Computed values

- TaVSi4 (space group P2): PBE (remark: doubtful: it includes the strain energy of another functional's geometry) energy of formation -0.4 eV per atom
- Zr6FeTe2 (space group P-62m), +2.25% shear strain between [0001] and [11-20]: LAK density of states within about 0.2 eV of the Fermi level 0.743 states/eV per atom
- B2 RuAl, at 2 GPa: SCAN density of states within about 0.2 eV of the Fermi level 0.726 states/eV per atom, mean Fermi velocity 6.067 10⁵ m/s
- HfTi3Si4 (space group P21/m), +3% biaxial strain in the (001) plane, other dimensions held: MACE-MPA-0 (machine-learned potential) energy relative to the unstrained cell 29.30 meV/atom, mean in-plane stress, positive in tension 9.451 GPa
- GaSBr (space group Pmmn): r2SCAN theoretical smallest direct gap 1.770 eV
- GaAlAsSb (space group R3m): PET-OMat-S (machine-learned potential) (remark: without LO-TO splitting) top optical phonon 313 cm⁻¹
- Nb6HgSn (space group Pm-3): PBE density 9.719 g/cm³, mean distance to the nearest neighbour 2.726 Å, lattice constant a 5.311 Å, mean distance from the Hg site to its 12 nearest neighbours 2.971 Å
- PbSi3C4 (space group P3m1): LDA lowest optical phonon at the zone centre (negative if imaginary) 101.0 cm⁻¹
- La2Ag2Ge3O10 (space group I4/mmm): rVV10 (remark: doubtful: it includes the strain energy of another functional's geometry) energy of formation -1.9 eV per atom
- ordered SnS0.2Se0.8 (space group R-3m): PET-OMat-S (machine-learned potential) lowest optical phonon at the zone centre (negative if imaginary) -39.08 cm⁻¹
- KSb2 (space group C2/m): r2SCAN density of states within about 0.4 eV of the Fermi level 0.330 states/eV per atom
- In2GaAlO6 (space group R3): PBE theoretical smallest direct gap 2.245 eV